First-principles data

Within r²SCAN, NbPt2 (space group Immm) (uniaxial [010] strain of +3%, laterally clamped) (remark: without LO-TO splitting) is found to have a maximum zone-center phonon frequency (no LO-TO splitting) of 175 cm^-1. Se3TeTiZr (space group P3m1) was studied in rVV10 (remark: without LO-TO splitting), where its maximum zone-center phonon frequency (no LO-TO splitting) equals 271 cm^-1. CuMgBi (space group C2/m) was studied in PET-OMat-S (machine-learned potential) (remark: without LO-TO splitting), where its maximum zone-center phonon frequency (no LO-TO splitting) equals 251 cm^-1. Within GGA-PBEsol, Al2In3N5 (space group Imm2) (remark: without LO-TO splitting) is found to have a maximum zone-center phonon frequency (no LO-TO splitting) of 703 cm^-1. Within rVV10, AuGaTe2 (space group P1) ((001) plane strained biaxially by -0.5%) (remark: without LO-TO splitting) is found to have a maximum zone-center phonon frequency (no LO-TO splitting) of 219 cm^-1. Within HSE06, AlCu2Ta (space group P4/mmm) (remark: without LO-TO splitting) is found to have a maximum zone-center phonon frequency (no LO-TO splitting) of 281 cm^-1. HfSi2 (space group P6222) was studied in MACE-MPA-0 (machine-learned potential) (remark: without LO-TO splitting), where its maximum zone-center phonon frequency (no LO-TO splitting) equals 295 cm^-1. Within GGA-PBEsol, NiPd2 (space group I4/mmm) (uniaxial [001] strain of +3%, laterally clamped) (remark: without LO-TO splitting) is found to have a maximum zone-center phonon frequency (no LO-TO splitting) of 222 cm^-1.